Simulation summary

- ZrVSi (P-62m): HSE06 net magnetic moment 0.66 μB per atom
- Co4AlB (I422), spins parallel: PBEsol+SOC density of states within about 0.4 eV of the Fermi level 1.157 states/eV per atom, largest spin moment on one atom 0.964 μB, largest orbital moment on one atom, in size 0.040 μB
- Nd3Pt2In3 (P-62m): PBEsol+SOC largest spin moment on one atom 2.994 μB, largest orbital moment on one atom, in size 2.197 μB
- LaMnSbO6 (P312), at 6 GPa: PBEsol mean electron effective mass 1.14 electron masses
- ZrTaSe4 (P-3m1): r²SCAN+D3(BJ) density of states within about 0.2 eV of the Fermi level 0.415 states/eV per atom
- Ca3Sc2O7 (I4/mmm), on the lattice of Ba3Sc2O7: SCAN+rVV10 (remark: doubtful: the average over energy may be far from the value at the Fermi level itself, and can even change the other way) density of states within about 0.4 eV of the Fermi level 0.943 states/eV per atom
- titanium orthosilicate (TiSiO4) (Cmmm): PBEsol formation energy -2.90 eV per atom
- GaAl2P3 (P3m1), +1.6% uniaxial strain along [0001], other dimensions held: r²SCAN mean distance to the nearest neighbour 2.375 Å, shortest distance from P to its first shell of neighbours 2.373 Å, longest distance from P to its first shell of neighbours 2.396 Å
- Ta3N5 (Cmcm): r²SCAN mean electron effective mass 0.45 electron masses
- PtPd2Te3Se3 (R3): rev-vdW-DF2 density of states within about 0.2 eV of the Fermi level 0.454 states/eV per atom
- TaW2Ag (Fm-3m): EAM (force field) lowest optical phonon at the zone centre (negative if imaginary) 138.6 cm⁻¹
- LaZnAg3Si2 (Amm2): vdW-DF-C09 (remark: doubtful: it includes the strain energy of another functional's geometry) formation energy -0.35 eV per atom